Calculated properties

Compound, Symmetry, System, Functional, Result
LaRhNiGa2, P4/nmm, "(100) surface, 4.3 Å film", HISS, theoretical band gap 0.00 eV
CdI2, -, "Br substituting for I in a sheet, 1 in 24", r2SCAN meta-GGA, ionization energy 6.69 eV